MnCoZn2 (I4/mmm), at 3 GPa by PBEsol+SOC → average DOS within approximately ±0.2 eV of the Fermi level 0.506 states/eV per atom, max. atomic spin moment m_s 3.260 μ_B, largest magnitude of the atomic orbital moment μ_L 0.069 μ_B